DFT results

## Fr$_2$NiCl$_6$ (Fm$\bar{3}$m), neutral copper at an interstitial site ($\mathrm{Cu_{i}}$), 36-atom cell, from the pure elements
r2SCAN+rVV10 results
remark: doubtful
E$_{form}$: -1.67 eV

## Nb$_2$Pt$_3$S$_8$Se$_2$ (P$\bar{3}$m1), neutral platinum monovacancy ($\mathrm{V_{Pt}}$) (next to 6 Se), 45-atom cell, from the pure elements
HSE06+D3(BJ) results
remark: doubtful: it includes the strain energy of another functional's geometry
E$_{form}$: 3.05 eV

## HgZn$_7$SeTe$_7$ (Pm), neutral selenium antisite on the tellurium site ($\mathrm{Se_{Te}}$) (site 7 of 7), 32-atom cell, from the pure elements
r2SCAN+SOC results
remark: doubtful: it includes the strain energy of another functional's geometry
E$_{form}$: -0.29 eV

## BaPdSnSi$_2$ (I4mm), neutral silicon antisite on the tin site ($\mathrm{Si_{Sn}}$), 25-atom cell, from the pure elements
TM results
remark: doubtful: it includes the strain energy of another functional's geometry
E$_{form}$: 0.14 eV

## TiCrAl$_6$ (P4/mmm), neutral chromium monovacancy ($\mathrm{V_{Cr}}$), 32-atom cell, from the pure elements
BLYP results
remark: doubtful: it includes the strain energy of another functional's geometry
E$_{form}$: 0.56 eV

## Ge$_7$Si$_2$C$_3$ (Cm), neutral carbon monovacancy ($\mathrm{V_{C}}$) (site 2 of 3), 36-atom cell, from the pure elements
DFT-LDA results
remark: doubtful: it includes the strain energy of another functional's geometry
E$_{form}$: 0.57 eV

## Mg$_3$Y$_3$Pt$_2$Cu (P31m), neutral platinum monovacancy ($\mathrm{V_{Pt}}$), 27-atom cell, from the pure elements
HSE06 hybrid DFT results
remark: doubtful: it includes the strain energy of another functional's geometry
E$_{form}$: 3.11 eV

## Cd3STe2 (P3m1), neutral Cd vacancy (site 4 of 6), 48-atom cell, from the pure elements
GGA-PBEsol results
remark: doubtful
E$_{form}$: 1.91 eV

## Sc$_5$In$_3$N$_8$ (Cmmm), neutral fluorine at an interstitial site ($\mathrm{F_{i}}$), 32-atom cell, from the pure elements
HSE06 hybrid DFT results
remark: doubtful: it includes the strain energy of another functional's geometry
E$_{form}$: 2.19 eV

## Ga$_2$AlN$_3$ (C222$_1$), neutral gallium monovacancy ($\mathrm{V_{Ga}}$) (site 1 of 2), 48-atom cell, from the pure elements
OFR2 results
remark: doubtful: it includes the strain energy of another functional's geometry
E$_{form}$: 7.19 eV

## TaSn$_2$Se$_6$, neutral selenium monovacancy ($\mathrm{V_{Se}}$) (next to 3 Sn) in a sheet, 27-atom cell, from the pure elements
GGA-PBEsol results
E$_{form}$: 0.78 eV

## InGa5Al2P8 (Pm), neutral In-on-P antisite (site 6 of 8), 32-atom cell, from the pure elements
TM results
remark: doubtful: it includes the strain energy of another functional's geometry
E$_{form}$: 3.55 eV

## Si$_6$C (R3m), neutral silicon antisite on the carbon site ($\mathrm{Si_{C}}$) (site 1 of 2), 42-atom cell, Si-rich
GGA-PBEsol results
E$_{form}$: -0.22 eV

## CsNa2CuO2 (I4/mmm), neutral Cs vacancy, 30-atom cell, from the pure elements
r2SCAN+D4 results
E$_{form}$: 1.50 eV

## BiSb$_5$Se$_2$Te$_7$ (P3m1), neutral tellurium antisite on the antimony site ($\mathrm{Te_{Sb}}$) (site 4 of 5), 45-atom cell, from the pure elements
PET-MAD-S 1.6+D3(BJ) (machine-learned potential) results
E$_{form}$: 0.97 eV

## SrCaCr$_2$O$_8$ (I$\bar{4}$m2), neutral chromium monovacancy ($\mathrm{V_{Cr}}$) (site 1 of 2), 36-atom cell, from the pure elements
r2SCAN+rVV10 results
E$_{form}$: 15.44 eV